Simulation summary

Calculations on the (110) Ga$_{2}$MnPd surface (space group P4/mmm, #123) (slab thickness = 7.9 Å) with LDA yield a density of states N(E) averaged over approximately E$_{F}$ ± 0.2 eV of 0.580 states/eV per atom, a spin polarisation in the vicinity of the Fermi level of -13.91 % and a largest local spin magnetic moment μ$_{spin}$ of 2.912 Bohr magnetons. With PBEsol, we obtain for SrCo2Ga2 (space group P4/nmm) a density of states N(E) averaged over approximately E$_{F}$ ± 0.2 eV of 0.641 states/eV per atom, a G$_{VRH}$ of 34.80 GPa, an E$_{Hill}$ of 93.07 GPa, an elastic tensor component C$_{11}$ of 148.8 GPa, an elastic tensor component C$_{12}$ of 51.93 GPa and an elastic tensor component C$_{13}$ of 83.10 GPa. With HISS, we obtain for the (100) InSn$_{2}$Y$_{2}$ surface (space group P4/mbm, #127) (slab thickness = 11.6 Å) (remark: doubtful) a density of states N(E) averaged over approximately E$_{F}$ ± 0.2 eV of 0.335 states/eV per atom. With PBEsol, we obtain for a (010)-oriented film of AsScTe (around 8 Å in thickness, indices relative to the ordered structure's axes, outermost As exchanged for Sb) a density of states N(E) averaged over approximately E$_{F}$ ± 0.2 eV of 0.722 states/eV per atom. With WC, we obtain for the (10-10) As$_{2}$BiY$_{3}$ surface (space group P-3m1, #164) (slab thickness = 14.3 Å) a density of states N(E) averaged over approximately E$_{F}$ ± 0.2 eV of 0.294 states/eV per atom. With HSE06, we obtain for Ca2YGa6 (space group P6/mmm) (remark: doubtful) a density of states N(E) averaged over approximately E$_{F}$ ± 0.2 eV of 0.338 states/eV per atom. Calculations on the (110) Bi$_{3}$Ca$_{2}$ surface (space group C2/m, #12) (slab thickness = 12.0 Å) with r2SCAN+SOC yield a density of states N(E) averaged over approximately E$_{F}$ ± 0.2 eV of 0.484 states/eV per atom. Calculations on the (110) In$_{2}$Ir$_{3}$V surface (space group P4/mmm, #123) (slab thickness = 6.2 Å) with r2SCAN yield a density of states N(E) averaged over approximately E$_{F}$ ± 0.2 eV of 0.910 states/eV per atom. Calculations on BaSn$_{2}$Zn (space group Cmcm, #63) with PBEsol yield a density of states N(E) averaged over approximately E$_{F}$ ± 0.2 eV of 0.294 states/eV per atom. With PBEsol, we obtain for the (11-20) surface of Co2Cu5 (space group R-3m) (6.2 Å film) a density of states N(E) averaged over approximately E$_{F}$ ± 0.2 eV of 0.600 states/eV per atom, a spin polarisation in the vicinity of the Fermi level of -46.01 % and a largest local spin magnetic moment μ$_{spin}$ of 1.841 Bohr magnetons. Calculations on the (11-20) CuIn$_{4}$Pt$_{2}$ surface (space group R-3m, #166) (slab thickness = 10.7 Å) with WC yield a density of states N(E) averaged over approximately E$_{F}$ ± 0.2 eV of 0.474 states/eV per atom. Calculations on Sc6Sn2Si (space group P-62m) with PBEsol yield a density of states N(E) averaged over approximately E$_{F}$ ± 0.2 eV of 1.480 states/eV per atom, a G$_{VRH}$ of 45.30 GPa, an E$_{Hill}$ of 114.4 GPa, an elastic tensor component C$_{11}$ of 149.4 GPa, an elastic tensor component C$_{12}$ of 46.92 GPa and an elastic tensor component C$_{13}$ of 61.17 GPa. With r2SCAN, we obtain for the (010) CoGa$_{2}$ surface (space group Fddd, #70) (slab thickness = 8.7 Å) a density of states N(E) averaged over approximately E$_{F}$ ± 0.2 eV of 0.708 states/eV per atom. Calculations on a (010)-oriented film of Ca$_{2}$CdPt$_{2}$ (about 9 Å thick, with palladium in place of the outermost platinum) with r2SCAN yield a density of states N(E) averaged over approximately E$_{F}$ ± 0.2 eV of 0.374 states/eV per atom. With HSE12, we obtain for the (11-20) B$_{4}$ScV surface (space group P6/mmm, #191) (slab thickness = 6.0 Å) a density of states N(E) averaged over approximately E$_{F}$ ± 0.2 eV of 0.237 states/eV per atom. Calculations on the (11-20) CScSnZr surface (space group P-6m2, #187) (slab thickness = 5.0 Å) with LDA yield a density of states N(E) averaged over approximately E$_{F}$ ± 0.2 eV of 0.845 states/eV per atom.